DFT results

crystal; symmetry; system; theory; remark; result
AlN(0001) with NH3 adsorbed on a quarter of the first-layer Al atoms and NH2 on all the others; -; intact adsorbed MoO2Cl2, adsorption density 1.00 nm⁻²; r2SCAN on r2SCAN+rVV10 geometries; the slab has an unscreened polarization field; adsorbate-induced vacuum level shift relative to the adsorbate-free surface 1.51 eV
amorphous oxide with a metal composition of In:Ga:Zn = 1:2:1; -; O atom (bonded to 2 In and 1 Ga at 1.86 to 2.13 Å) (the lower in coupling of 2 such), quenched, defect-free, sample ID 4; r2SCAN meta-GGA; "such values missed their lab check; a learned potential made the glass"; "electric quadrupole coupling constant C_Q of the O-17 nucleus 4.50 MHz; EFG asymmetry parameter η 0.38"
densified amorphous SiO2; -; one He atom; transition-state theory on r2SCAN+rVV10; "not checked against measurements; the glass is a bond-switching model; uncertain by an order of magnitude or more; a real film may be far more permeable"; "base-10 logarithm of the dilute-gas permeability P in mol/(m s Pa) at 25 °C, median across 5 cells -22.0; base-10 logarithm of the dilute-gas permeability P in mol/(m s Pa) at 200 °C, median across 5 cells -18.8; base-10 logarithm of the dilute-gas permeability P in mol/(m s Pa) at 400 °C, median across 5 cells -17.1; base-10 logarithm of the dilute-gas permeability P in mol/(m s Pa) at 900 °C, median across 5 cells -15.4"
metal–ferroelectric–metal stack (P4mm KNbO3 (001) film, VN (001) electrodes, short-circuited); -; 17 cation planes thick, ending in NbO2, rock-salt VN strained to fit the film, abrupt single-domain model; r2SCAN+rVV10; "not checked against measurements; sensitive to the k-mesh; carriers spilled into the film in r2SCAN+rVV10, so barriers and fields reflect a pinned band edge, not the interface"; normal component of the electric field within the film (negative if directed against the polarisation) -0.1 MV/cm
gas-phase dissociative electron attachment e⁻ + MgCl(OMe) → Mg(OMe) + Cl⁻; -; -; r2SCAN-D4//ωB97X-D3(BJ); not checked against measurements; thermodynamic energy threshold E_thr at 0 K 1.15 eV
In-Ga-O in the amorphous phase, cation composition In:Ga = 1:2; -; -; r2SCAN meta-GGA; a learned potential made the glass; "P(CN = 4) for In 3 %; P(CN = 5) for In 47 %; P(CN = 6) for In 48 %; P(CN = 7) for In 2 %"
Al(C2H5)3F* → Al(C2H5)2F* + C2H5* reaction on aluminum-terminated γ-TiAl(110); -; -; rev-vdW-DF2; -; "Al–C distance in the transition state, breaking bond 2.11 angstrom; absolute value of the transition-state imaginary frequency, frozen slab 23 cm^-1; net adsorbate charge at the transition state from Bader analysis -1.05 e; ZPE difference between transition state and initial state 0.00 eV"
bare Au(111); -; ordered monolayer of the thiol C11H25NS (R-SH → RS* + ½ H2, R = 11-aminoundecyl), 5.49 molecules per nm², 2 per cell; r2SCAN+rVV10 on rev-vdW-DF2 geometries; "not checked against measurements; without the herringbone reconstruction"; substrate work function before coating 5.28 eV
loss of one H atom from adsorbed CH3C(CH2)OH to the Ir(111) surface, leaving CH3C(CH)OH* and H*; -; -; harmonic transition-state theory on RPBE//rev-vdW-DF2; -; "lg(k_fwd/s⁻¹) at 200 °C 8.3; lg(k_fwd/s⁻¹) at 300 °C 9.2; lg(k_fwd/s⁻¹) at 400 °C 9.9; 300 °C reverse rate constant per site at unit coverages, log10(k/s⁻¹) 7.6; common logarithm of the reaction probability per molecule striking the surface from the gas at 300 °C -7.2"
diamond cubic silicon; -; interstitial carbon adjacent to interstitial carbon, charge -1, spin 1/2, about Cs symmetry, nucleus: Si with 4 Si at 2.32 to 2.36 Å, 3.43 Å from the atom with the most spin, mean of 2 alike; HSE06 hybrid DFT; the isotropic part lacks core polarization; "²⁹Si Fermi contact term -29.6 MHz; ²⁹Si anisotropic hyperfine parameter b (with A∥ = a + 2b) -3.92 MHz"
H-covered Si(001)-2×1, strained by −3.0% in its plane; -; "reaction Ge (second layer) + Si (top layer) → Ge (top layer) + Si (second layer) (direct exchange between the top two layers; the two bonded atoms swap places directly, with no adatom or vacancy to help), 2.22 nm² cell"; r2SCAN+rVV10; not checked against measurements; "barrier height 3.37 eV; barrier for the reverse reaction 3.28 eV"
amorphous oxide with a metal composition of In:Ga:Zn = 2:1:2; -; "O atom (bonded to 3 In and 1 Zn; to 2 In and 1 Zn without the defect; 3.89 Å from the defect) at an O vacancy holding one H (charge +1; as H on metal; the missing O was bonded to 1 In and 2 Ga; nearest metals Ga at 2.1 Å, Ga at 2.4 Å, In at 2.7 Å, Zn at 3.2 Å and Zn at 3.2 Å)"; r2SCAN meta-GGA; "not checked against measurements; a learned potential made the glass; without the cell's charged background, about 0.2 eV higher per unit of positive charge; with the core hole its sign may differ"; "initial-state contribution to the O 1s binding energy shift from the average over O atoms in the defect-free film -0.14 eV; initial-state O 1s core-level shift (CLS) from the same atom's binding energy in the pristine structure 0.46 eV"
bare C54 TiSi2(001) surface; -; reaction HfCp(NMe2)3 → Hf(C5H5)(NMe2)2* + NMe2* (HfCp(NMe2)3 = (cyclopentadienyl)tris(dimethylamido)hafnium), A = 1.57 nm² per cell; optB88-vdW//r2SCAN+rVV10; "r2SCAN+rVV10 missed its lab check on barriers; a higher saddle may lie on the way; other bonds change too; the slab has a lower form"; "E_TS − E(separated reactants) -2.19 eV; largest local barrier along the path, from an on-path minimum 0.09 eV"
MoSi2; I4/mmm; free-standing 1.17 nm thick (001) film, 9 atomic layers, both faces Si-terminated and cut 1.29 Å above the next Mo layer, with 9.7 H atoms/nm² adsorbed in an ordered layer on the top face; RPBE on rescaled r2SCAN geometries; not checked against measurements; hydrogen adsorption energy ΔE_ads per adatom (referenced to ½ H2, negative if favorable, without zero-point correction) -0.44 eV
hydrogenated a-SiCN containing 39 atom % H (Si36N22C28H54 supercell); -; one N2 molecule, static geometry at the minimum-energy site of one simulation cell, centre 2.75 Å from the closest atom of the guest-free glass, closest contact N···H = 2.67 Å; r2SCAN+rVV10; the glass is a bond-switching model; "total Bader charge of the molecule -0.01 e; bond length r of the molecule 1.113 angstrom; max. atomic displ. (host atoms) 0.05 angstrom; host strain energy 0.00 eV"
TiO2 in the rutile structure with Al on 2 of the Ti sites and 1 O site left vacant in 8 formula units; -; lowest-energy config. found, fully strained (101) epi film on SnO2, SG P1; r2SCAN+rVV10; not checked against measurements; "total-energy difference (strained minus stress-free cell) 152.3 meV per formula unit; mean in-plane stress (positive for tension) 12.9 GPa; in-plane strain imposed via the basal lattice parameter (positive = tensile) 4.71 %; film in-plane strain set through cell parameter c (positive in tension) 8.37 %"
3C-SiC (F-43m) with Sn on 1.56% of the Si sites (7.6×10²⁰ cm⁻³); -; periodic array of neutral dopants, at the undoped r2SCAN lattice, no spin-orbit coupling; LAK on r2SCAN geometries; not checked against measurements; "conduction electron group velocity as a fraction of the undoped band's at the filling level for one electron per dopant atom, corrected for folding by the dopant superlattice 1; conduction-band spectral weight after unfolding, at the energy one electron per impurity atom would reach 99 %; Sn contribution to the conduction band at the energy reached by filling it with one electron per dopant 1.9 %; wavefunction weight of the undoped conduction band on the replaced atom, at the nominal Fermi level for one electron per impurity atom 1.2 %"
H interstitial close to the Si(111)/SiO2 interface; -; 2.0 Å deep in the amorphous SiO2 measured from interface #2, number of bonds: 1 to O for charge +1 e, 1 to H for charge -1 e; TASK; "one site in one model; the defect moves or rebonds away from this site; the same calculation in HSE06 missed its lab check"; effective correlation energy U for defect charge q = 0 0.84 eV
cobalt; Fm-3m; cleavage along the (111) plane, interlayer spacing 2.00 Å at the cleavage plane; DFT (PBEsol); -; "unrelaxed E_sep (opening δ = 0.15 Å) 0.166 J m⁻²; unrelaxed E_sep (opening δ = 0.3 Å) 0.555 J m⁻²; unrelaxed E_sep (opening δ = 0.45 Å) 1.053 J m⁻²; unrelaxed E_sep (opening δ = 0.55 Å) 1.411 J m⁻²; unrelaxed E_sep (opening δ = 0.6 Å) 1.589 J m⁻²; unrelaxed E_sep (opening δ = 0.8 Å) 2.279 J m⁻²"
layer of SiCl adsorbed on the nickel/silicon-terminated (010) face of NiSi (indexed with b < a < c); -; in-plane cell area 1.16 nm²; RPBE//rev-vdW-DF2; "not checked against measurements; lies above a mixture of thinner and denser layers in rev-vdW-DF2"; "adlayer formation energy per adsorbate at 3.5 nm⁻², from SiH4(g), HCl(g) and H2(g) -1.42 eV; adlayer formation energy per adsorbate at 5.2 nm⁻², from SiH4(g), HCl(g) and H2(g) -1.40 eV"
Si–O bond scission in aqueous Si(OH)3-OSi(OH)F2, a molecular model of SiO2, by H2O with the aid of H3PO4; -; 1 M etchant, 3 more waters treated explicitly, associative channel; PBE0-D3(BJ)/SMD//B3LYP-D4; this method missed its lab check; "Gibbs free energy of the reactant complex relative to the separated reactants at 25 °C -13.2 kJ mol⁻¹; free-energy difference at 25 °C (first intermediate, an adduct, minus separated reactants) 37.7 kJ mol⁻¹; G(INT2, adduct) − G(separated reactants) at 25 °C 63.7 kJ mol⁻¹; ΔG of the product complex vs. separated reactants (25 °C) 5.4 kJ mol⁻¹"
alpha-alumina; -; gallium-for-aluminum substitution, net magnetization 1 μB (q = -1), 0 μB (q = -2); r2SCAN meta-GGA; "one charge is never the lowest (negative U); such barriers missed their lab check, and real ones can be far lower"; classical barrier for electron capture at charge state -1 (configuration-coordinate diagram) 0.12 eV
isolated Ru adatom on Pt(100); -; -; r2SCAN+rVV10; this method missed its lab check on barriers; "lowest hopping diffusion barrier 1.288 eV; surface exchange barrier 0.398 eV"
an isolated pair of neutral Fe and Tl atoms; -; lowest electronic state found; scalar-relativistic r2SCAN; -; highest occupied molecular orbital energy at a separation of 2.4 Å -4.26 eV
antipolar orthorhombic (Pbca) ZrO2 with La on 12.5% of the cation sites and compensating vacancies on 3.12% of the O sites, with the dopants filling adjacent cation planes in turn, normal to the polar phase's a axis; -; fully relaxed Zr28La4O62 supercell; r2SCAN+rVV10; -; average volume per cation 35.07 Å^3
gas-phase abstraction Ir(acac)(CO)2 + H → Ir(CH3C(O)CHC(CH2)O)(CO)2 + H2; -; acac: acetylacetonate; transition-state theory with Eckart tunneling on PBE0-D3(BJ)//ωB97X-D3(BJ); not checked against measurements; "log10 k at 100 °C (high-pressure limit, k in cm³ molecule⁻¹ s⁻¹) -12.6; log10 k at 200 °C (high-pressure limit, k in cm³ molecule⁻¹ s⁻¹) -12.2; log10 k at 300 °C (high-pressure limit, k in cm³ molecule⁻¹ s⁻¹) -11.9; log10 k at 400 °C (high-pressure limit, k in cm³ molecule⁻¹ s⁻¹) -11.6"
the reaction cyclo[C(CH2CH3)CH2CHCHCHCH]* → PhEt* + H* on Mo(321); -; PhEt: ethylbenzene; r2SCAN+rVV10//rev-vdW-DF2; the same calculation in rev-vdW-DF2 missed its lab check; forward barrier E_a,fwd, referenced to the adsorbed reactant 0.29 eV
Ga-Zn-O in the amorphous phase (Ga:Zn at. ratio 1:5); -; "O atom (bonded to 4 Zn; 3.01 Å from the defect) at an O vacancy (charge 0; the missing O was bonded to 2 Ga and 1 Zn; nearest metals Ga at 1.4 Å, Ga at 1.6 Å, Zn at 1.7 Å, Zn at 3.3 Å and Zn at 3.4 Å)"; r2SCAN meta-GGA; "such values missed their lab check; a learned potential made the glass"; "electric quadrupole coupling constant C_Q of the O-17 nucleus -2.11 MHz; EFG asymmetry parameter η 0.26"
a free-standing (-111) film of 6 cation layers cut from monoclinic (P21/c) HfO2; -; bare, doped with 1 La for Hf and 1 F for O per 44 Å² cell, dopants in the outermost cation layer; r2SCAN on r2SCAN+rVV10 geometries; not checked against measurements; "solution energy (taking up hexagonal La2O3 and HF and giving off monoclinic HfO2 and H2O) -2.445 eV per La; vacuum-level step change ΔΔE_vac (doped minus undoped, dopant side minus opposite side) -0.99 eV"
gaseous SbOBr2; -; name: dibromooxoantimony; ωB97M-V//ωB97X-D3(BJ); -; "oxygen 2p content of the orbital containing the added electron in the relaxed negative ion 58 %; bromine 4p content of the orbital containing the added electron in the relaxed negative ion 22 %; antimony 5s content of the orbital containing the added electron in the relaxed negative ion 10 %; antimony 5p content of the orbital containing the added electron in the relaxed negative ion 8 %; root-mean-square radius of the excess electron's orbital at the optimized anion geometry 2.0 angstrom"
an adlayer of atomic Cl on Al/Co-terminated CoAl(110); -; 0.91 nm² cell; RPBE//rev-vdW-DF2; "not checked against measurements; at best metastable in rev-vdW-DF2"; average formation energy per adsorbate with respect to Cl2 gas, 13.2 adsorbates/nm² -0.87 eV
the reaction Al(N(CH3)2)* → Al* + N(CH3)2* on Al/Ni-terminated NiAl(110); -; -; harmonic transition-state theory on r2SCAN+rVV10//rev-vdW-DF2; "the same calculation in rev-vdW-DF2 missed its lab check on barriers; the saddle has no imaginary mode on a rigid slab"; "lg(k_fwd/s⁻¹) at 200 °C -3.6; lg(k_fwd/s⁻¹) at 300 °C -0.9; lg(k_fwd/s⁻¹) at 400 °C 1.0; 300 °C reverse rate constant per site at unit coverages, log10(k/s⁻¹) 10.8"